Computed values

Compound  System  Functional  Remark  Result
single Zn adatom on bare C54-TiSi2(001)  with any surface reaction taken into account  GGA-PBEsol  the same calculation in r2SCAN+rVV10 missed its lab check; may include a change of the surface itself; it reacts with the surface, and a lower structure may well be missing; the thin slab distorts; the surface is metastable, as it has a lower form  binding energy relative to the free atom (positive = bound) 1.53 eV
gaseous AlMe2(OAc)  name: (acetato)dimethylaluminium  binary-encounter-Bethe (BEB) theory on G0W0 levels//ωB97X-D3(BJ)  not checked against measurements  electron-impact ionization rate constant (Maxwellian EEDF, Te = 2 eV) 2.8e-16 m³/s; electron-impact ionization rate constant (Maxwellian EEDF, Te = 3 eV) 2.6e-15 m³/s; electron-impact ionization rate constant (Maxwellian EEDF, Te = 5 eV) 1.9e-14 m³/s; electron-impact ionization rate constant (Maxwellian EEDF, Te = 10 eV) 1.1e-13 m³/s